Q: What does HSE06 give for the Hf-C pair (Hf_Zr–C_O) in monoclinic ZrO2 (charge +1, spin 1/2, on the O site with 3 Zr at a mean 2.09 Å, about C1 symmetry, nucleus: Zr with 7 O at 2.04 to 2.29 Å, 3.15 Å from the atom with the most spin)?
A: The e²qQ/h (⁹¹Zr) is -27.5 MHz, the η is 0.88, the integrated spin magnetization in the atom's Voronoi volume is 0.012 electrons, the local s-channel spin population (PAW-sphere projection) is 0.003 electrons, the p-projected spin magnetization within the atom's PAW sphere is 0.001 electrons and the d-projected spin magnetization within the atom's PAW sphere is 0.008 electrons.